We ran r²SCAN on NaRa2AmO6 (sodium radium americium oxide) [No. 225] and found that its calculated band gap Eg is 1.62 eV. When Tl2ThF6 [P-62m] is calculated with HSE, the calculated band gap Eg is 4.77 eV.